First-principles data

Formula & Space group & Case & Theory & Remark & Result & expt. \\
\hline
Mg2Sn2As3P & C2 & temperature: 300 & DFT (r2SCAN) & - & lattice thermal conductivity in its best direction at 300 K by the Boltzmann equation in r2SCAN 14.08 W/(m K); mean lattice thermal conductivity with one isotope of each element at 300 K by the Boltzmann equation in r2SCAN 13.05 W/(m K); share of the heat-carrying phonons' scattering that is by four-phonon collisions at 300 K by the Boltzmann equation in r2SCAN 8.5 %; free path beyond which half of the heat is carried at 300 K by the Boltzmann equation in r2SCAN 214.6 nm; lattice thermal conductivity along a at 300 K by the Boltzmann equation in r2SCAN 13.84 W/(m K); lattice thermal conductivity along b at 300 K by the Boltzmann equation in r2SCAN 12.38 W/(m K) & - \\
Ca4ZrO6 & R-3c & - & DFT (r2SCAN) & - & lattice thermal conductivity along a at 300 K by the Boltzmann equation in r2SCAN 1.65 W/(m K); lattice thermal conductivity along b at 300 K by the Boltzmann equation in r2SCAN 1.65 W/(m K); lattice thermal conductivity along c at 300 K by the Boltzmann equation in r2SCAN 2.97 W/(m K); free path beyond which half of the heat is carried at 300 K by the Boltzmann equation in r2SCAN 3.9 nm; mean lattice thermal conductivity with one isotope of each element at 300 K by the Boltzmann equation in r2SCAN 2.09 W/(m K); share of the heat-carrying phonons' scattering that is by four-phonon collisions at 300 K by the Boltzmann equation in r2SCAN 17.2 % & - \\
Cu2ZnSiTeSe3 & Cm & - & r2SCAN+rVV10 with independent particles and HSE06's gap & - & spread of the onset of absorption between polarisations 0.31 eV; electronic permittivity by independent particles 8.20; limiting solar efficiency of a film 500 nm thick 28.5 %; absorption coefficient at 589 nm 5.38 per μm & - \\
chalcopyrite ZnSiAs2 & I-42d & - & Boltzmann equation in r2SCAN & - & share of the lattice thermal conductivity that is tunnelling between modes at 300 K by the Boltzmann equation in r2SCAN 0.72 %; ratio of the best direction's lattice thermal conductivity to the worst's at 300 K by the Boltzmann equation in r2SCAN 1.08; lattice thermal conductivity in its worst direction at 300 K by the Boltzmann equation in r2SCAN 20.90 W/(m K); mean width of the phonons, as a share of their frequency, in r2SCAN at 300 K 0.5 %; mean lattice thermal conductivity in r2SCAN at 300 K 22.01 W/(m K) & thermal conductivity = 14 W/(m K) (298 K) \\
SbTeS3 & P21/m & - & r2SCAN+rVV10 & - & shear modulus 17 GPa; Young's modulus 43 GPa & - \\
Sr2CaWO6(111) & P21/c & - & r2SCAN+rVV10 & - & surface energy 1.36 J/m² & - \\
Sc3Sb2Se & Immm & - & DFT (r2SCAN) & - & energy of formation -1.35 eV per atom & - \\
Cd3Te2S & Imm2 & - & DFT (r2SCAN) & - & shear modulus 15 GPa; Young's modulus 41 GPa & - \\
La2Ti2O7 & Cmc21 & - & hybrid DFT (HSE06) & - & computed band gap 4.40 eV & La2Ti2O7 (monoclinic perovskite, P21): band gap = 3.8 eV \\
Y3GaSe2 & Immm & - & Boltzmann equation in r2SCAN & without scattering by electrons; metallic, and in good metals electrons carry most of the heat; the lattice part leaves out scattering by electrons, so may be too high & ratio of the best direction's lattice thermal conductivity to the worst's at 300 K by the Boltzmann equation in r2SCAN 1.57; lattice thermal conductivity in its worst direction at 300 K by the Boltzmann equation in r2SCAN 16.00 W/(m K); mean lattice thermal conductivity at 300 K by the Boltzmann equation in r2SCAN 19.68 W/(m K); mean lattice thermal conductivity in r2SCAN at 300 K in grains of 20 nm 6.42 W/(m K) & - \\
Cu6Zn3As4S12 & P1 & - & r2SCAN+rVV10 & - & volume 18.8 Å³ per atom & - \\
Cd4BeSe5 & I-4 & - & r2SCAN+rVV10 & - & net moment 0.00 μB per atom & - \\
SrAlGe & P-6m2 & - & DFT (r2SCAN) & - & root-mean-square Fermi velocity 6.39 10⁵ m/s; plasma frequency along a 4.36 eV; plasma frequency along b 4.36 eV; plasma frequency along c 3.40 eV & - \\
ScAg5 & C2/m & - & DFT (r2SCAN) & - & energy of formation -0.10 eV per atom & - \\
Si3As4 & P-43m & - & r2SCANh & without LO-TO splitting & top optical phonon 439 cm⁻¹ & - \\
ZrCuSn & Pnma & - & DFT (r2SCAN) & - & net moment 0.00 μB per atom & - \\